First-principles data

RPBE//rev-vdW-DF2 gives the reaction SiH(CH3)3* → SiH(CH3)2* + CH3* on Mo(110) (remark: it probably has a faster way to split) a transition-state level on the energy profile, with the gas-phase reactant as zero of 1.62 eV. RPBE//rev-vdW-DF2 gives H2O(ads) → OH(ads) + H(ads) on Ir(111) at a F precoverage of 13.6 nm⁻² (in-plane cell area 1.03 nm²) (remark: any barrier to entering the layer is left out) a transition-state level on the energy profile, with the gas-phase reactant as zero of 0.76 eV. r2SCAN+rVV10//rev-vdW-DF2 predicts that the reaction Ir(C2H4)2(Cp)* → Ir(cyclo[CCHCHCHCH])(C2H4)2* + H* on Si-terminated IrSi(011) (axes b < a < c) (remark: the same calculation in rev-vdW-DF2 missed its lab check) has a transition-state level on the energy profile, with the gas-phase reactant as zero of -0.83 eV. RPBE//rev-vdW-DF2 predicts that the reaction SiClI3* → SiI3* + Cl* on Si-terminated ZrSi2(021) (axes c < a < b) (remark: the path may rise further; only an estimate, as no saddle converged; the top lies below the separated reactants or products) has a transition-state level on the energy profile, with the gas-phase reactant as zero of 0.22 eV. optB88-vdW//rev-vdW-DF2 gives the reaction Si2H6* → SiH3SiH2* + H* on Rh(111) precovered with 1.9 acac per nm² (1.57 nm² cell, acac: acetylacetonate) (remark: the same calculation in rev-vdW-DF2 missed its lab check on clean surfaces' barriers; any barrier to entering the layer is left out; the saddle is mainly another motion than the bond's breaking) a transition-state level on the energy profile, with the gas-phase reactant as zero of 0.05 eV. RPBE//rev-vdW-DF2 predicts that the reaction CO2* → CO* + O* on Al/Ni-terminated NiAl(110) precovered with 4.3 CO per nm² (in-plane cell area 0.94 nm²) (remark: any barrier to entering the layer is left out; the saddle is mainly another motion than the bond's breaking) has a transition-state level on the energy profile, with the gas-phase reactant as zero of 0.62 eV. rev-vdW-DF2 gives the reaction Ru(tmm)(CO)3* → Ru(CH2C(CH)CH2)(CO)3* + H* on Ru(0001) precovered with 7.5 H per nm² (1.59 nm² cell, tmm: trimethylenemethane) (remark: this method missed its lab check on clean surfaces' barriers) a transition-state level on the energy profile, with the gas-phase reactant as zero of -2.81 eV and a transition-state energy relative to that on the clean surface, both referenced to the gas phase of 0.22 eV. RPBE//rev-vdW-DF2 predicts that Ir(CH2CHCH2)3* dissociation to Ir(CH2CHCH2)2(CH2CHCH)* and H* on the Al/Ir-terminated IrAl(110) surface at a preadsorbed CH2CHCH2 coverage of 2.8 nm⁻² (in-plane cell area 1.79 nm²) has a transition-state level on the energy profile, with the gas-phase reactant as zero of 1.71 eV. RPBE//rev-vdW-DF2 predicts that the reaction CH3C(CH3)O* → CH3CCH3* + O* on Si-terminated C49-TiSi2(021) (axes a < c < b) has a transition-state level on the energy profile, with the gas-phase reactant as zero of 0.03 eV. RPBE//rev-vdW-DF2 gives the elementary step SiH2I2* + * → SiHI2* + H* on tetragonal MoSi2(112) with Si termination a transition-state level on the energy profile, with the gas-phase reactant as zero of 0.49 eV.